Computed values

When a single Si atom on free-standing monolayer 1H-WSe₂ with two Se vacancies, one per face, as close together as possible is calculated with transition-state theory on rev-vdW-DF2 on r²SCAN+rVV10 geometries (remark: not checked against measurements; bonds of the sheet break open; only between two bound sites, not for getting free; leaving the opening costs more; rough, by a factor of ten or more; no tunnelling), the common logarithm of the rate per second of passage over the barrier through the sheet, from where it lands, at 25 °C is -16.7 and the common logarithm of the rate per second of passage over the barrier through the sheet, from where it lands, at 400 °C is -0.2.